First-principles data

We ran r2SCAN+rVV10 on CaAl2Br8 in C2/m and found that its hole effective mass along the b axis is 2.8 m₀, its hole effective mass along [101] is 7.2 m₀ and its hole eff. mass (21° from c) is 11 m₀.

We ran DFT-r2SCAN on Fe7Rh in Im-3m and found that its first-neighbor distance r(Fe–Fe) is 2.51 Å and its Fe–Rh nearest-neighbor distance is 2.51 Å.

When LiCrH4 in I41/amd is calculated with DFT-r2SCAN, the Cr–H nearest-neighbor distance is 1.81 Å and the Li–H nearest-neighbor distance is 1.96 Å.

When K2PS5 in P-1 is calculated with r2SCAN+rVV10, the E_above_hull is 0.0 meV/atom, the cohesive energy of the solid is 3.45 eV per atom and the crystallographic density Dx is 2.13 g/cm^3.